Calculated properties

SrCoF6 (R-3m), +0.75% uniaxial strain along [1-100]; r2SCAN; net spin moment: 0.62 μ_B/atom
SrPb3Te4 (Cmmm); PBEsol (remark: doubtful); electron effective mass m*: 0.13 m₀
Tl3Ga3SeS2Te3 (P1); LDA; average volume per atom: 26.6 Å³ per atom
BiGa3Te6 (R3m); r2SCAN+rVV10; DOS near E_F (about ±0.2 eV): 0.310 states/eV per atom
Tl2ZnGeS4 (I-42m), at the lattice parameters of Tl2CdGeS4; SCAN+rVV10; calculated E_gap: 1.10 eV
YNi2Ga (P63/mmc); PBEsol; average volume per atom: 15.9 Å³ per atom
LiSe2 (P21/c); HSE06 (remark: without LO-TO splitting); top zone-centre optical mode: 346 cm^-1
MgGa2Ge (P4/mmm); HSE06; VRH shear modulus G: 11.52 GPa; Hill-averaged Young's modulus: 32.40 GPa; elastic tensor component C11: 70.34 GPa; elastic tensor component C12: 48.94 GPa; elastic tensor component C13: 53.78 GPa; elastic tensor component C33: 67.59 GPa
Cu4SeO (P-43m); BLYP; calculated E_gap: 0.94 eV
MoAu5 (Cmmm); AM05 (remark: not the ground state); net spin moment: 0.30 μ_B/atom
AgNi2InSb (P3m1), at the lattice parameters of CoNi2InSb; PBEsol; c-axis resistivity scaling figure of merit (ρ_0λ): 21.97 10⁻¹⁶ Ω m²
W2AuPd3 (Pmm2); r2SCAN+SOC; formation energy per atom: 0.07 eV per atom
MgBe2P2 (P-3m1); r2SCAN; calculated lowest direct bandgap: 3.125 eV
Hf3ZrN4 (Pmm2); PBEsol; bulk elastic modulus: 275 GPa
In2Te (P-3m1); BEEF-vdW; average volume per atom: 35.5 Å³ per atom
Fe7Ni (R-3m); PBEsol; average volume per atom: 11.0 Å³ per atom
barium metatantalate (Pbam); r2SCAN; lowest optical phonon frequency at Γ (imaginary shown as negative): 51.37 cm^-1
HfZr4Ga (P4/mmm); PET-MAD-S 1.6 (machine-learned potential); VRH shear modulus G: 19.70 GPa; Hill-averaged Young's modulus: 54.79 GPa; elastic tensor component C11: 130.3 GPa; elastic tensor component C12: 37.09 GPa; elastic tensor component C13: 77.71 GPa; elastic tensor component C33: 109.9 GPa
BaIr2BAs (I4mm); r2SCAN; average volume per atom: 19.4 Å³ per atom
LaYMn2Rh2P4 (C222); PBEsol (remark: without LO-TO splitting); top zone-centre optical mode: 432 cm^-1
CaBe2N2 (I4/mcm); r2SCAN; VRH shear modulus G: 71.75 GPa; Hill-averaged Young's modulus: 179.6 GPa; elastic tensor component C11: 296.5 GPa; elastic tensor component C12: 223.4 GPa; elastic tensor component C13: 24.71 GPa
Li2PbSe2 (P-3m1); PBEsol; long-wavelength refractive index n_∞ averaged over polarisation directions: 2.870
InAl7N8 (P3m1); r2SCAN; calculated lowest direct bandgap: 1.845 eV
HfCuAl5 (P4/mmm); PBEsol; bulk elastic modulus: 105 GPa
TiPdGe (P-62m), -0.5% uniaxial strain along [11-20]; PBEsol (remark: without LO-TO splitting); top zone-centre optical mode: 268 cm^-1
CaCoCu2 (R3m); r2SCAN; DOS near E_F (about ±0.2 eV): 0.563 states/eV per atom; ⟨v_F⟩: 4.412 10⁵ m/s; DOS spin polarization near E_F: -31.05 %; maximum atom-resolved spin moment: 1.836 μ_B
NbZr4TiN6 (P4mm); r2SCAN; calculated E_gap: 0.00 eV
AlB2P3 (P3m1), ε_[0001] = -0.75%, uniaxial; PET-OMat-S (machine-learned potential); average volume per atom: 14.4 Å³ per atom
SrMgAg2 (R-3m); BEEF-vdW; (ρλ)_ab: 11.02 10⁻¹⁶ Ω m²; c-axis resistivity scaling figure of merit (ρ_0λ): 21.20 10⁻¹⁶ Ω m²
LaCuNiGe2 (I-4m2), at the lattice parameters of LaCuAuGe2; optB88-vdW; DOS near E_F (about ±0.2 eV): 0.535 states/eV per atom
Ba2CrO4 (I4/mmm); PBEsol; formation energy per atom: -2.53 eV per atom
Ba2IrH5 (I4mm); HSE06 (remark: without LO-TO splitting); top zone-centre optical mode: 1964 cm^-1